DFT results

Au$_{3}$SbS$_{3}$ (space group R3c, no. 161), temperature: 300; r2SCAN+rVV10; lattice thermal conductivity in its best direction at 300 K by the Boltzmann equation in r2SCAN: 1.38 W/(m K); mean lattice thermal conductivity with one isotope of each element at 300 K by the Boltzmann equation in r2SCAN: 1.08 W/(m K); share of the heat-carrying phonons' scattering that is by four-phonon collisions at 300 K by the Boltzmann equation in r2SCAN: 22.7 %; free path beyond which half of the heat is carried at 300 K by the Boltzmann equation in r2SCAN: 23.8 nm; lattice thermal conductivity along a at 300 K by the Boltzmann equation in r2SCAN: 0.93 W/(m K); lattice thermal conductivity along b at 300 K by the Boltzmann equation in r2SCAN: 0.93 W/(m K)
HgZnTe2 (space group I-42d); r2SCAN+rVV10; volume: 31 Å³/atom